Calculated properties

## Mg$_4$Ga$_6$Se$_{13}$ [I$\bar{4}$3m, No. 217]
r2SCAN+rVV10 results
effective hole mass m$_h$* along the direction of smallest mass: 2.52 m₀
m$_h$* along the heaviest direction: 2.52 m₀
magnitude of the exchange splitting of the valence band edge: 0.00 eV
energy separation to the next band at the valence band maximum: 0.00 eV

## ordered Mg$_{0.75}$Zn$_{0.25}$Se [I$\bar{4}$2m, No. 121]
r2SCAN+rVV10 results
effective hole mass m$_h$* along the direction of smallest mass: 1.12 m₀
m$_h$* along the heaviest direction: 1.12 m₀
magnitude of the exchange splitting of the valence band edge: 0.00 eV
energy separation to the next band at the valence band maximum: 0.00 eV

## lithium gallium diselenide [Pna2$_1$, No. 33]
r2SCAN+rVV10 results
effective hole mass m$_h$* along the direction of smallest mass: 0.44 m₀
m$_h$* along the heaviest direction: 2.04 m₀
magnitude of the exchange splitting of the valence band edge: 0.00 eV
energy separation to the next band at the valence band maximum: 0.11 eV

## LiZnBeAlSe$_4$ [Pc, No. 7]
r2SCAN+rVV10 results
effective hole mass m$_h$* along the direction of smallest mass: 0.90 m₀
m$_h$* along the heaviest direction: 1.71 m₀
magnitude of the exchange splitting of the valence band edge: 0.00 eV
energy separation to the next band at the valence band maximum: 0.03 eV